Relaxed structures from a DFT study of Pd at the coincidence interface of Cu(111) with Ta-terminated rock-salt TaN(111)

They can include metastable forms and reference structures, such as a clean host or a free molecule. Learned potentials proposed many of the starting structures, and made any amorphous part.

A slab (Cu90N27PdTa36), relaxed in r2SCAN with the first 31 atoms held:
154
Lattice="8.849 2.1896 0 -6.3207 6.5687 0 0 0 35.55" pbc="T T F"
N 3.069 7.155 13.028
N 7.215 2.768 13.059
N 2.068 4.055 13.083
N 5.17 4.877 13.058
N -0.067 6.263 13.091
N 1.239 1.227 13.166
N 4.241 1.917 13.184
N -0.879 3.367 13.219
N -2.952 5.534 13.167
Ta 1.726 5.855 14.301
Ta -3.363 7.284 14.332
Ta 0.859 2.966 14.448
Ta 3.802 3.659 14.387
Ta -1.238 5.134 14.439
Ta 4.595 6.515 14.43
Ta -0.328 8.025 14.405
Ta 2.549 8.716 14.428
Ta 6.714 4.328 14.551
Cu 2.815 2.217 16.544
Cu 1.881 4.418 16.527
Cu 0.386 6.465 16.525
Cu 2.893 6.743 16.546
Cu 5.226 2.514 16.648
Cu 4.375 4.782 16.629
Cu -4.516 6.466 16.57
Cu -1.986 6.762 16.557
Cu 0.352 1.827 16.685
Cu 7.64 2.165 16.657
Cu -0.539 4.129 16.67
Cu -2.955 4.54 16.66
Cu -2.065 2.259 17.023
Ta -1.971 2.308 6.516
Ta 0.163 0.094 6.563
Ta 3.097 0.856 6.596
Ta 5.985 1.534 6.603
Ta 0.99 3.023 6.597
Ta 3.887 3.721 6.605
Ta -4.098 4.518 6.564
Ta -1.142 5.234 6.598
Ta 1.826 5.959 6.771
N -0.329 1.806 7.837
N 5.634 3.295 7.777
N -2.409 3.968 7.844
N 0.339 4.53 7.947
N 3.698 5.441 7.87
N -4.488 6.207 7.858
N 1.381 7.847 7.859
N 2.627 2.467 7.966
N -1.629 6.893 7.967
Ta 2.208 4.316 8.973
Ta 0.203 6.406 8.977
Ta 3.051 7.138 9.14
Ta 1.235 1.207 9.244
Ta 4.443 2.147 9.247
Ta 7.238 2.853 9.247
Ta 5.263 4.907 9.248
Ta -0.884 3.35 9.286
Ta -2.943 5.56 9.254
N 3.083 0.851 10.246
N 1.027 3.057 10.321
N -1.098 5.265 10.319
N 3.734 3.795 10.462
N 1.742 5.875 10.495
N -0.266 7.945 10.476
N 4.605 6.541 10.612
N 2.518 8.709 10.622
N 6.735 4.346 10.8
Ta 5.391 3.071 11.745
Ta -4.46 6.226 11.73
Ta -0.267 1.834 11.767
Ta 2.562 2.367 11.754
Ta -2.372 4.015 11.764
Ta 0.362 4.545 11.762
Ta -1.74 6.815 11.754
Ta 3.385 5.316 11.922
Ta 1.241 7.537 11.934
Cu 1.719 5.873 18.647
Cu 1.742 1.469 18.728
Cu 4.215 1.505 18.72
Cu 3.032 3.704 18.651
Cu -0.812 5.833 18.662
Cu -3.313 5.911 18.729
Cu 4.269 5.974 18.725
Cu 0.36 8.032 18.739
Cu 2.941 8.098 18.665
Cu 0.536 3.619 18.751
Cu -0.809 1.45 18.879
Cu -2.033 3.727 18.881
Cu 5.47 3.709 18.862
Cu 2.982 5.144 20.747
Cu 0.478 0.755 20.833
Cu 2.985 0.766 20.819
Cu 1.742 2.948 20.802
Cu 4.228 2.944 20.828
Cu 0.456 5.145 20.76
Cu -4.606 5.163 20.79
Cu -2.073 5.171 20.839
Cu -0.825 7.32 20.797
Cu 1.717 7.331 20.755
Cu 6.764 2.937 20.858
Cu -0.789 2.956 20.86
Cu 5.5 5.16 20.855
Cu 1.716 4.413 22.846
Cu 0.455 6.6 22.847
Cu 2.981 6.594 22.838
Cu -2.074 2.22 22.901
Cu 0.461 2.217 22.889
Cu 2.977 2.217 22.889
Cu 5.503 2.215 22.888
Cu 8.045 2.209 22.874
Cu -3.341 4.417 22.886
Cu -0.806 4.418 22.882
Cu 4.234 4.409 22.876
Cu -4.598 6.594 22.888
Cu -2.075 6.607 22.892
Cu -0.809 1.484 24.947
Cu -2.075 3.684 24.946
Cu 0.455 3.679 24.936
Cu 2.971 3.681 24.936
Cu 5.502 3.68 24.941
Cu -0.81 5.872 24.938
Cu 1.715 5.871 24.919
Cu 4.241 5.872 24.934
Cu 0.452 8.056 24.933
Cu 2.981 8.051 24.934
Cu 1.715 1.486 24.951
Cu 4.24 1.491 24.954
Cu -3.338 5.87 24.952
Cu 0.444 0.751 27.002
Cu 2.984 0.756 27.009
Cu -0.814 2.945 26.994
Cu 1.711 2.938 27.003
Cu 4.237 2.947 26.995
Cu 6.767 2.941 26.991
Cu -4.606 5.125 27.001
Cu -2.078 5.138 27.006
Cu 0.452 5.133 26.99
Cu 2.973 5.131 26.988
Cu 5.506 5.134 26.991
Cu -0.809 7.323 26.997
Cu 1.718 7.322 26.995
Cu -2.08 2.208 29.035
Cu 5.503 2.217 29.037
Cu 7.995 2.209 29.049
Cu -0.812 4.407 29.04
Cu 1.709 4.398 29.038
Cu 4.246 4.403 29.036
Cu 0.457 6.588 29.038
Cu 2.961 6.553 29.048
Cu 0.426 2.244 29.053
Cu 2.997 2.247 29.056
Cu -3.32 4.367 29.052
Pd -4.606 6.589 29.148
Cu -2.035 6.595 29.057

A slab (Cu90N27PdTa36), relaxed in r2SCAN with the first 31 atoms held:
154
Lattice="8.849 2.1896 0 -6.3207 6.5687 0 0 0 35.55" pbc="T T F"
N 3.069 7.155 13.028
N 7.215 2.768 13.059
N 2.068 4.055 13.083
N 5.17 4.877 13.058
N -0.067 6.263 13.091
N 1.239 1.227 13.166
N 4.241 1.917 13.184
N -0.879 3.367 13.219
N -2.952 5.534 13.167
Ta 1.726 5.855 14.301
Ta -3.363 7.284 14.332
Ta 0.859 2.966 14.448
Ta 3.802 3.659 14.387
Ta -1.238 5.134 14.439
Ta 4.595 6.515 14.43
Ta -0.328 8.025 14.405
Ta 2.549 8.716 14.428
Ta 6.714 4.328 14.551
Cu 2.815 2.217 16.544
Cu 1.881 4.418 16.527
Cu 0.386 6.465 16.525
Cu 2.893 6.743 16.546
Cu 5.226 2.514 16.648
Cu 4.375 4.782 16.629
Cu -4.516 6.466 16.57
Cu -1.986 6.762 16.557
Cu 0.352 1.827 16.685
Cu 7.64 2.165 16.657
Cu -0.539 4.129 16.67
Cu -2.955 4.54 16.66
Cu -2.065 2.259 17.023
Pd -4.421 6.265 4.597
Ta 0.141 0.122 6.473
Ta 3.135 0.89 6.546
Ta -1.964 2.311 6.519
Ta -4.071 4.493 6.477
Ta 6.011 1.56 6.617
Ta 1 3.042 6.592
Ta 3.915 3.743 6.619
Ta -1.119 5.242 6.594
Ta 1.839 5.97 6.766
N -0.324 1.802 7.828
N 5.638 3.299 7.792
N -2.41 3.969 7.831
N -4.491 6.204 7.764
N 0.337 4.525 7.946
N 3.686 5.48 7.877
N 1.423 7.832 7.866
N 2.629 2.474 7.967
N -1.62 6.894 7.968
Ta 2.21 4.322 8.973
Ta 0.213 6.405 8.977
Ta 1.242 1.171 9.196
Ta 7.25 2.841 9.246
Ta 5.253 4.921 9.246
Ta -2.977 5.564 9.201
Ta 3.102 7.186 9.181
Ta 4.44 2.143 9.264
Ta -0.886 3.348 9.283
N 3.079 0.842 10.236
N 1.028 3.034 10.302
N -1.121 5.267 10.302
N 3.731 3.802 10.461
N 1.749 5.881 10.504
N -0.258 7.939 10.474
N 4.63 6.537 10.646
N 2.515 8.733 10.655
N 6.736 4.347 10.789
Ta 2.559 2.37 11.745
Ta 5.394 3.07 11.739
Ta 0.36 4.542 11.748
Ta -4.455 6.232 11.734
Ta -1.736 6.815 11.746
Ta -0.266 1.853 11.773
Ta -2.353 4.016 11.769
Ta 3.381 5.315 11.925
Ta 1.24 7.535 11.936
Cu 1.716 5.871 18.646
Cu 1.739 1.467 18.728
Cu 4.212 1.504 18.72
Cu 3.029 3.703 18.651
Cu -0.814 5.831 18.661
Cu -3.315 5.91 18.729
Cu 4.267 5.972 18.727
Cu 0.357 8.029 18.738
Cu 2.939 8.096 18.665
Cu 0.534 3.617 18.751
Cu -0.811 1.448 18.88
Cu -2.035 3.725 18.882
Cu 5.468 3.707 18.862
Cu 2.979 5.142 20.748
Cu 0.475 0.75 20.835
Cu 2.98 0.762 20.819
Cu 1.739 2.944 20.801
Cu 4.223 2.94 20.828
Cu 0.452 5.141 20.759
Cu -4.608 5.16 20.791
Cu -2.077 5.169 20.839
Cu -0.83 7.316 20.797
Cu 1.714 7.327 20.754
Cu 6.76 2.932 20.859
Cu -0.792 2.951 20.862
Cu 5.498 5.158 20.855
Cu 1.711 4.409 22.842
Cu 0.449 6.596 22.843
Cu 2.977 6.592 22.839
Cu -2.079 2.213 22.901
Cu 0.457 2.209 22.89
Cu 2.97 2.213 22.891
Cu 5.495 2.21 22.888
Cu 8.041 2.203 22.877
Cu -3.345 4.414 22.889
Cu -0.811 4.413 22.879
Cu 4.23 4.406 22.875
Cu -4.603 6.59 22.895
Cu -2.084 6.602 22.893
Cu -0.812 1.474 24.944
Cu -2.08 3.676 24.944
Cu 0.449 3.673 24.928
Cu 2.965 3.677 24.934
Cu 5.496 3.674 24.942
Cu -0.818 5.866 24.931
Cu 1.708 5.867 24.911
Cu 4.235 5.87 24.931
Cu 0.443 8.049 24.932
Cu 2.977 8.046 24.945
Cu 1.709 1.477 24.962
Cu 4.228 1.483 24.952
Cu -3.347 5.865 24.963
Cu 0.462 0.73 27.035
Cu 2.949 0.734 27.046
Cu -0.82 2.931 26.983
Cu 1.705 2.928 26.997
Cu 4.231 2.935 26.991
Cu 6.762 2.94 26.986
Cu -4.614 5.147 27.033
Cu -2.09 5.131 27
Cu 0.444 5.126 26.976
Cu 2.97 5.131 26.976
Cu 5.493 5.129 26.987
Cu -0.825 7.318 26.986
Cu 1.711 7.319 26.989
Cu -2.084 2.199 29.034
Cu 0.429 2.227 29.006
Cu 2.98 2.229 29.014
Cu 5.488 2.207 29.036
Cu 7.999 2.203 29.006
Cu -3.337 4.376 29.009
Cu -0.823 4.401 29.033
Cu 1.701 4.39 29.031
Cu 4.237 4.405 29.035
Cu -2.059 6.583 29.012
Cu 0.449 6.584 29.032
Cu 2.954 6.564 29.003

A slab (Cu91N27PdTa36), relaxed in r2SCAN with the first 31 atoms held:
155
Lattice="8.849 2.1896 0 -6.3207 6.5687 0 0 0 35.55" pbc="T T F"
N 3.069 7.155 13.028
N 7.215 2.768 13.059
N 2.068 4.055 13.083
N 5.17 4.877 13.058
N -0.067 6.263 13.091
N 1.239 1.227 13.166
N 4.241 1.917 13.184
N -0.879 3.367 13.219
N -2.952 5.534 13.167
Ta 1.726 5.855 14.301
Ta -3.363 7.284 14.332
Ta 0.859 2.966 14.448
Ta 3.802 3.659 14.387
Ta -1.238 5.134 14.439
Ta 4.595 6.515 14.43
Ta -0.328 8.025 14.405
Ta 2.549 8.716 14.428
Ta 6.714 4.328 14.551
Cu 2.815 2.217 16.544
Cu 1.881 4.418 16.527
Cu 0.386 6.465 16.525
Cu 2.893 6.743 16.546
Cu 5.226 2.514 16.648
Cu 4.375 4.782 16.629
Cu -4.516 6.466 16.57
Cu -1.986 6.762 16.557
Cu 0.352 1.827 16.685
Cu 7.64 2.165 16.657
Cu -0.539 4.129 16.67
Cu -2.955 4.54 16.66
Cu -2.065 2.259 17.023
Pd 7.222 2.774 4.712
Ta 0.251 0.127 6.476
Ta -1.99 2.457 6.46
Ta 3.073 0.887 6.622
Ta 5.915 1.507 6.568
Ta 0.984 3.066 6.625
Ta -4.093 4.545 6.56
Ta -1.14 5.255 6.618
Ta 3.88 3.783 6.659
Ta 1.823 5.981 6.774
N 5.676 3.325 7.704
N 1.386 7.867 7.712
N -0.352 1.82 7.795
N -2.434 4.012 7.896
N 3.685 5.523 7.906
N -4.499 6.192 7.915
N 2.595 2.454 7.987
N 0.339 4.592 7.999
N -1.649 6.877 8.006
Ta 2.224 4.308 8.979
Ta 0.219 6.481 9.039
Ta 2.957 7.16 9.149
Ta 1.197 1.232 9.245
Ta 4.446 2.161 9.205
Ta 7.234 2.793 9.181
Ta 5.248 4.875 9.232
Ta -0.885 3.359 9.291
Ta -2.924 5.597 9.302
N 3.063 0.888 10.259
N 1.019 3.07 10.341
N -1.087 5.267 10.345
N 3.729 3.784 10.476
N 1.737 5.861 10.527
N -0.3 7.971 10.525
N 4.588 6.534 10.575
N 2.513 8.722 10.648
N 6.744 4.321 10.76
Ta -4.46 6.21 11.726
Ta -0.277 1.827 11.765
Ta 2.557 2.361 11.764
Ta 5.384 3.095 11.761
Ta -2.387 4 11.757
Ta 0.356 4.549 11.773
Ta -1.767 6.807 11.765
Ta 3.386 5.323 11.92
Ta 1.248 7.538 11.948
Cu 1.717 5.873 18.647
Cu 1.74 1.468 18.729
Cu 4.214 1.505 18.72
Cu 3.03 3.705 18.651
Cu -0.814 5.833 18.662
Cu -3.315 5.911 18.729
Cu 4.268 5.973 18.725
Cu 0.358 8.032 18.739
Cu 2.94 8.098 18.665
Cu 0.535 3.618 18.751
Cu -0.81 1.45 18.879
Cu -2.034 3.727 18.881
Cu 5.47 3.708 18.862
Cu 2.981 5.144 20.748
Cu 0.477 0.754 20.833
Cu 2.984 0.765 20.819
Cu 1.741 2.947 20.801
Cu 4.227 2.943 20.827
Cu 0.455 5.144 20.759
Cu -4.607 5.162 20.791
Cu -2.074 5.171 20.839
Cu -0.827 7.319 20.797
Cu 1.717 7.331 20.755
Cu 6.763 2.936 20.858
Cu -0.79 2.955 20.861
Cu 5.499 5.16 20.854
Cu 1.714 4.41 22.845
Cu 0.454 6.598 22.846
Cu 2.979 6.592 22.84
Cu -2.077 2.217 22.899
Cu 0.459 2.214 22.889
Cu 2.976 2.215 22.89
Cu 5.5 2.213 22.886
Cu 8.043 2.208 22.875
Cu -3.343 4.415 22.887
Cu -0.808 4.417 22.881
Cu 4.233 4.407 22.874
Cu -4.6 6.592 22.887
Cu -2.077 6.605 22.893
Cu -0.814 1.483 24.946
Cu -2.078 3.681 24.946
Cu 0.45 3.679 24.934
Cu 2.971 3.68 24.936
Cu 5.5 3.678 24.944
Cu -0.811 5.872 24.937
Cu 1.713 5.867 24.918
Cu 4.239 5.868 24.933
Cu 2.978 8.049 24.935
Cu 0.448 8.055 24.933
Cu 1.713 1.484 24.951
Cu 4.239 1.49 24.954
Cu -3.341 5.868 24.952
Cu 0.446 0.746 27
Cu 2.974 0.75 27.008
Cu -0.817 2.939 26.996
Cu 1.708 2.94 26.998
Cu 4.234 2.943 27.001
Cu 6.764 2.94 26.996
Cu -4.611 5.128 26.999
Cu -2.078 5.132 27.001
Cu 0.448 5.131 26.99
Cu 2.971 5.131 26.99
Cu 5.501 5.132 26.997
Cu -0.817 7.321 26.999
Cu 1.709 7.318 26.99
Cu -2.084 2.208 29.037
Cu 0.445 2.206 29.039
Cu 2.972 2.208 29.044
Cu 5.501 2.209 29.039
Cu 8.029 2.206 29.037
Cu -3.346 4.398 29.04
Cu -0.817 4.397 29.038
Cu 1.709 4.397 29.036
Cu 4.237 4.399 29.039
Cu -4.611 6.585 29.044
Cu -2.081 6.588 29.044
Cu 0.447 6.586 29.036
Cu 2.973 6.586 29.036

A slab (Cu91N27PdTa36), relaxed in r2SCAN with the first 31 atoms held:
155
Lattice="8.849 2.1896 0 -6.3207 6.5687 0 0 0 35.55" pbc="T T F"
N 3.069 7.155 13.028
N 7.215 2.768 13.059
N 2.068 4.055 13.083
N 5.17 4.877 13.058
N -0.067 6.263 13.091
N 1.239 1.227 13.166
N 4.241 1.917 13.184
N -0.879 3.367 13.219
N -2.952 5.534 13.167
Ta 1.726 5.855 14.301
Ta -3.363 7.284 14.332
Ta 0.859 2.966 14.448
Ta 3.802 3.659 14.387
Ta -1.238 5.134 14.439
Ta 4.595 6.515 14.43
Ta -0.328 8.025 14.405
Ta 2.549 8.716 14.428
Ta 6.714 4.328 14.551
Cu 2.815 2.217 16.544
Cu 1.881 4.418 16.527
Cu 0.386 6.465 16.525
Cu 2.893 6.743 16.546
Cu 5.226 2.514 16.648
Cu 4.375 4.782 16.629
Cu -4.516 6.466 16.57
Cu -1.986 6.762 16.557
Cu 0.352 1.827 16.685
Cu 7.64 2.165 16.657
Cu -0.539 4.129 16.67
Cu -2.955 4.54 16.66
Cu -2.065 2.259 17.023
Pd -0.818 3.42 4.714
Ta 1.024 2.978 6.536
Ta 6.722 4.356 6.528
Ta -1.194 5.275 6.537
Ta 3.031 0.799 6.612
Ta 5.922 1.486 6.584
Ta 3.83 3.668 6.589
Ta -4.185 4.465 6.637
Ta -6.224 6.587 6.642
Ta 1.768 5.908 6.788
N -0.392 1.8 7.755
N -2.431 3.917 7.772
N 0.279 4.479 7.849
N 5.534 3.203 7.884
N 3.649 5.332 7.92
N -4.507 6.18 7.917
N 1.263 7.804 7.907
N 2.632 2.453 7.978
N -1.646 6.899 7.981
Ta 2.117 4.296 9.002
Ta 0.179 6.321 9.004
Ta 3.001 7.092 9.067
Ta 1.181 1.262 9.189
Ta -0.895 3.342 9.233
Ta -2.887 5.51 9.22
Ta 4.378 2.089 9.323
Ta 7.241 2.861 9.252
Ta 5.264 4.911 9.257
N 3 0.78 10.246
N 0.999 3.042 10.353
N -1.104 5.237 10.355
N 3.73 3.811 10.459
N 1.748 5.883 10.511
N -0.251 7.945 10.472
N 4.582 6.58 10.561
N 2.556 8.693 10.567
N 6.727 4.337 10.799
Ta 5.377 3.061 11.749
Ta -1.749 6.827 11.748
Ta -0.276 1.821 11.764
Ta 2.576 2.358 11.751
Ta -2.392 4.009 11.758
Ta 0.359 4.538 11.767
Ta -4.452 6.236 11.756
Ta 3.386 5.319 11.93
Ta 1.244 7.537 11.943
Cu 1.717 5.872 18.647
Cu 1.741 1.467 18.729
Cu 4.214 1.504 18.72
Cu 3.03 3.704 18.652
Cu -0.814 5.832 18.662
Cu -3.315 5.91 18.73
Cu 4.268 5.972 18.726
Cu 0.358 8.03 18.739
Cu 2.941 8.097 18.665
Cu 0.535 3.617 18.751
Cu -0.81 1.448 18.879
Cu -2.033 3.726 18.881
Cu 5.47 3.707 18.862
Cu 2.981 5.142 20.748
Cu 0.477 0.753 20.833
Cu 2.984 0.764 20.819
Cu 1.741 2.946 20.801
Cu 4.226 2.942 20.827
Cu 0.454 5.142 20.759
Cu -4.607 5.161 20.791
Cu -2.075 5.169 20.839
Cu -0.827 7.317 20.797
Cu 1.716 7.329 20.755
Cu 6.763 2.934 20.858
Cu -0.79 2.953 20.861
Cu 5.499 5.159 20.854
Cu 1.713 4.408 22.845
Cu 0.453 6.596 22.846
Cu 2.978 6.59 22.84
Cu -2.077 2.215 22.899
Cu 0.459 2.212 22.889
Cu 2.975 2.212 22.89
Cu 5.5 2.211 22.886
Cu 8.043 2.206 22.875
Cu -3.343 4.412 22.887
Cu -0.809 4.415 22.881
Cu 4.232 4.405 22.875
Cu -4.6 6.59 22.887
Cu -2.077 6.602 22.893
Cu -0.814 1.481 24.946
Cu -2.079 3.678 24.946
Cu 0.45 3.676 24.935
Cu 2.97 3.677 24.936
Cu 5.499 3.676 24.944
Cu -0.812 5.869 24.937
Cu 1.712 5.865 24.918
Cu 4.238 5.866 24.933
Cu 2.978 8.047 24.935
Cu 0.448 8.053 24.934
Cu 1.712 1.482 24.951
Cu 4.239 1.488 24.954
Cu -3.341 5.865 24.952
Cu 0.446 0.743 27
Cu 2.974 0.747 27.008
Cu -0.817 2.937 26.996
Cu 1.707 2.938 26.998
Cu 4.233 2.94 27.001
Cu 6.764 2.938 26.996
Cu -4.611 5.125 26.999
Cu -2.079 5.129 27.002
Cu 0.447 5.128 26.99
Cu 2.971 5.129 26.99
Cu 5.5 5.129 26.997
Cu -0.817 7.318 26.999
Cu 1.709 7.315 26.99
Cu -2.084 2.206 29.037
Cu 0.444 2.204 29.039
Cu 2.972 2.205 29.044
Cu 5.501 2.207 29.039
Cu 8.029 2.204 29.037
Cu -3.346 4.396 29.04
Cu -0.817 4.395 29.038
Cu 1.709 4.395 29.036
Cu 4.236 4.396 29.038
Cu -4.612 6.583 29.044
Cu -2.081 6.585 29.044
Cu 0.446 6.584 29.036
Cu 2.973 6.583 29.036

A slab (Cu91N27PdTa36), relaxed in r2SCAN with the first 31 atoms held:
155
Lattice="8.849 2.1896 0 -6.3207 6.5687 0 0 0 35.55" pbc="T T F"
N 3.069 7.155 13.028
N 7.215 2.768 13.059
N 2.068 4.055 13.083
N 5.17 4.877 13.058
N -0.067 6.263 13.091
N 1.239 1.227 13.166
N 4.241 1.917 13.184
N -0.879 3.367 13.219
N -2.952 5.534 13.167
Ta 1.726 5.855 14.301
Ta -3.363 7.284 14.332
Ta 0.859 2.966 14.448
Ta 3.802 3.659 14.387
Ta -1.238 5.134 14.439
Ta 4.595 6.515 14.43
Ta -0.328 8.025 14.405
Ta 2.549 8.716 14.428
Ta 6.714 4.328 14.551
Cu 2.815 2.217 16.544
Cu 1.881 4.418 16.527
Cu 0.386 6.465 16.525
Cu 2.893 6.743 16.546
Cu 5.226 2.514 16.648
Cu 4.375 4.782 16.629
Cu -4.516 6.466 16.57
Cu -1.986 6.762 16.557
Cu 0.352 1.827 16.685
Cu 7.64 2.165 16.657
Cu -0.539 4.129 16.67
Cu -2.955 4.54 16.66
Cu -2.065 2.259 17.023
Pd 0.226 6.387 4.742
Ta 0.188 0.129 6.532
Ta -1.982 2.334 6.512
Ta 3.082 0.878 6.593
Ta 5.94 1.593 6.559
Ta 1 3.03 6.596
Ta 3.893 3.739 6.63
Ta -4.088 4.534 6.559
Ta -1.178 5.227 6.562
Ta 1.907 5.976 6.725
N -0.327 1.819 7.832
N 5.641 3.324 7.799
N 1.384 7.84 7.761
N -2.433 3.96 7.865
N 0.327 4.555 7.925
N 3.686 5.484 7.907
N -4.5 6.224 7.855
N 2.61 2.471 7.973
N -1.622 6.902 7.958
Ta 2.198 4.323 8.973
Ta 0.226 6.43 8.959
Ta 7.258 2.812 9.228
Ta 3.031 7.181 9.173
Ta 1.212 1.2 9.253
Ta 4.439 2.147 9.253
Ta -0.888 3.364 9.283
Ta 5.258 4.91 9.261
Ta -2.95 5.58 9.253
N 3.072 0.862 10.248
N 1.018 3.061 10.321
N -1.098 5.279 10.303
N 3.721 3.795 10.461
N 1.735 5.875 10.505
N -0.271 7.944 10.484
N 4.606 6.544 10.614
N 2.512 8.724 10.67
N 6.749 4.329 10.78
Ta 5.387 3.081 11.743
Ta -4.456 6.22 11.731
Ta -0.267 1.84 11.772
Ta 2.561 2.374 11.757
Ta -2.365 4.01 11.758
Ta 0.353 4.555 11.757
Ta -1.74 6.812 11.752
Ta 3.384 5.314 11.915
Ta 1.24 7.535 11.939
Cu 1.717 5.872 18.647
Cu 1.74 1.467 18.728
Cu 4.213 1.504 18.72
Cu 3.03 3.704 18.651
Cu -0.814 5.833 18.662
Cu -3.315 5.91 18.729
Cu 4.267 5.973 18.725
Cu 0.357 8.031 18.738
Cu 2.94 8.098 18.665
Cu 0.534 3.618 18.751
Cu -0.81 1.449 18.879
Cu -2.035 3.727 18.881
Cu 5.469 3.708 18.862
Cu 2.98 5.143 20.748
Cu 0.476 0.753 20.833
Cu 2.983 0.764 20.818
Cu 1.74 2.946 20.801
Cu 4.226 2.942 20.827
Cu 0.454 5.143 20.759
Cu -4.608 5.161 20.79
Cu -2.075 5.17 20.839
Cu -0.827 7.318 20.797
Cu 1.716 7.329 20.754
Cu 6.762 2.934 20.857
Cu -0.791 2.954 20.861
Cu 5.498 5.159 20.854
Cu 1.712 4.409 22.845
Cu 0.452 6.596 22.846
Cu 2.978 6.59 22.84
Cu -2.078 2.215 22.899
Cu 0.458 2.212 22.889
Cu 2.974 2.213 22.889
Cu 5.499 2.211 22.886
Cu 8.042 2.206 22.875
Cu -3.344 4.413 22.887
Cu -0.81 4.415 22.881
Cu 4.232 4.405 22.874
Cu -4.601 6.59 22.887
Cu -2.078 6.603 22.892
Cu -0.816 1.481 24.945
Cu -2.08 3.678 24.946
Cu 0.449 3.676 24.934
Cu 2.969 3.678 24.935
Cu 5.498 3.676 24.944
Cu -0.813 5.87 24.937
Cu 1.711 5.865 24.917
Cu 4.237 5.866 24.932
Cu 2.977 8.047 24.935
Cu 0.447 8.053 24.933
Cu 1.711 1.482 24.951
Cu 4.238 1.488 24.953
Cu -3.343 5.866 24.952
Cu 0.445 0.743 27
Cu 2.973 0.748 27.007
Cu -0.818 2.937 26.996
Cu 1.706 2.938 26.998
Cu 4.232 2.94 27
Cu 6.763 2.938 26.996
Cu -4.612 5.126 26.999
Cu -2.08 5.13 27.001
Cu 0.446 5.128 26.99
Cu 2.97 5.129 26.99
Cu 5.499 5.13 26.997
Cu -0.818 7.318 26.999
Cu 1.708 7.316 26.99
Cu -2.085 2.206 29.037
Cu 0.443 2.204 29.039
Cu 2.971 2.205 29.044
Cu 5.5 2.207 29.039
Cu 8.028 2.204 29.037
Cu -3.347 4.396 29.04
Cu -0.818 4.395 29.038
Cu 1.708 4.395 29.035
Cu 4.235 4.396 29.038
Cu -4.613 6.583 29.044
Cu -2.082 6.585 29.043
Cu 0.445 6.584 29.036
Cu 2.971 6.584 29.036
